Calculations on an O vacancy in a stack of amorphous Al2O3 between TaN(001) electrodes (3.9 Å from the electrode's outer plane at interface 1, in the amorphous Al2O3, at a site bonded to 4 Al, 8.0×10¹³ per cm²) with LAK (remark: one site in one model; includes another atom's leaving its site; includes a wider rearrangement of the stack; only its sign was checked against measurements) yield a shift of the electron barrier (positive if the effective work function rises) of -0.01 eV. With HSE06 ΔSCF on r²SCAN+rVV10 geometries, we obtain for a Cl atom (in Cl3Ti; bonded to Ti; one of 2 alike) of the adsorbed product of the step O-H* + TiCl4 → O-TiCl3* + HCl on surface-hydroxylated anatase TiO$_2$(001) (4.7 OH_t/nm²) (coverage 0.78 × 10¹⁴ cm⁻²) (remark: its lab check passed, but had no case like this; the real surface's full reconstruction is left out; the product may have lower forms) a core-level Cl 2p3/2 binding energy (from the vacuum level of the adsorbate-free surface, calibrated to one measured line) of 204.04 eV. Calculations on B2(a) → 2 B(a) over Mo(110) with rev-vdW-DF2 (remark: not checked against measurements) yield a reaction energy (each species adsorbed separately) of 0.30 eV. Calculations on the gas-phase dissociative ionization e⁻ + In(CH2tBu)Cl2 → In(CH2tBu)Cl + Cl⁺ + 2 e⁻ with r²SCAN-D4//ωB97X-D3(BJ) (remark: not checked against measurements) yield a thermochemical threshold energy at 0 K of 16.90 eV.